Computed values

| compound | method | remark | threshold voltage shift [V] | thickness added by the inserted layer [Å] | formation energy per cation from the crystalline oxide [eV] |
|---|---|---|---|---|---|
| NaO_x-inserted amorphous SiO₂/HfO₂ | r2SCAN | a learned potential made the glass | -1.59 | 1.55 | -1.29 |
| amorphous SiO₂/HfO₂ interface modified by an oxide layer of 50 at.% Sr and 50 at.% U on a cation basis | r2SCAN | a learned potential made the glass | -0.443 | 3.32 | -0.566 |
| amorphous SiO₂/HfO₂ interface modified by an oxide layer of 75 at.% Ge and 25 at.% Sc on a cation basis | r2SCAN | a learned potential made the glass | -0.176 | 2.56 | 0.319 |
| amorphous SiO2/HfO2 with an oxide layer of 75% Ta and 25% In | r2SCAN | a learned potential made the glass | -0.148 | 3.12 | 0.258 |
| amorphous SiO₂/HfO₂ interface modified by an oxide layer of 75 at.% Ba and 25 at.% Pr on a cation basis | r2SCAN | a learned potential made the glass | -1.20 | 3.05 | -1.18 |
| amorphous SiO₂/HfO₂ interface modified by an oxide layer of 75 at.% Nb and 25 at.% Ce on a cation basis | r2SCAN | a learned potential made the glass | -0.355 | 3.24 | 0.118 |
| amorphous SiO₂/HfO₂ interface modified by an oxide layer of 75 at.% Ce and 25 at.% Zr on a cation basis | r2SCAN | a learned potential made the glass | -0.369 | 2.93 | 0.478 |
| amorphous SiO2/HfO2 with an oxide layer of 50% Dy and 50% Nd | r2SCAN | a learned potential made the glass | -0.592 | 2.65 | -0.237 |
| amorphous SiO₂/HfO₂ interface modified by an oxide layer of 75 at.% Pa and 25 at.% Zr on a cation basis | r2SCAN | a learned potential made the glass | -0.098 | 3.12 | 0.246 |
| amorphous SiO₂/HfO₂ interface modified by an oxide layer of 75 at.% La and 25 at.% Gd on a cation basis | r2SCAN | a learned potential made the glass | -0.575 | 2.85 | -0.485 |
| amorphous SiO₂/HfO₂ interface modified by an oxide layer of 50 at.% Pa and 50 at.% Ti on a cation basis | r2SCAN | a learned potential made the glass | -0.141 | 2.87 | 0.173 |
| amorphous SiO₂/HfO₂ interface modified by an oxide layer of 75 at.% Be and 25 at.% Mo on a cation basis | r2SCAN | a learned potential made the glass | -0.009 | 1.96 | 0.402 |